Simulation summary

Li$_2$InNiF$_8$ in Cmmm, no. 65 by HSE => calculated electronic band gap 3.32 eV
YDS in Fd$\bar{3}$m, no. 227, -1% uniaxial strain parallel to [110] by HSE => calculated electronic band gap 6.67 eV
FeCoNi$_6$ in P4/mmm, no. 123 by PET-OMat-S (machine-learned potential) => Voigt–Reuss–Hill shear modulus 93.13 GPa, Young's modulus (Voigt–Reuss–Hill average) 236.9 GPa, elastic stiffness constant C$_{11}$ 325.7 GPa, elastic stiffness constant C$_{12}$ 59.19 GPa, elastic stiffness constant C$_{13}$ 135.1 GPa, elastic stiffness constant C$_{33}$ 247.4 GPa
matlockite-type CaFCl by HSE (remark: without LO-TO splitting) => ω$_{max}$(Γ) 341 cm-1
CoPt6Pd5 in Cmmm by PET-OMat-S (machine-learned potential) => Voigt–Reuss–Hill shear modulus 57.70 GPa, Young's modulus (Voigt–Reuss–Hill average) 158.1 GPa, Poisson's ratio (Voigt–Reuss–Hill average) 0.370, longitudinal wave speed c$_L$ in a polycrystal 4.162 km/s, S-wave velocity of the polycrystalline material 1.891 km/s, θ$_D$ from the mean sound velocity 256.8 K
SrPdPb$_3$ in I4mm, no. 107 by HSE12 => bulk modulus K 52 GPa
CaFeCoC$_2$ in I$\bar{4}$m2, no. 119 by r²SCAN => lattice parameter a 3.397 Å, cell length c 9.965 Å, ρ 5.165 g/cm³, mean nearest-neighbour (NN) spacing 2.103 Å
In$_2$GaTe$_2$S in P4mm, no. 99, under 1 GPa by LDA => DOS within ~0.2 eV of E$_F$ 0.396 states/eV per atom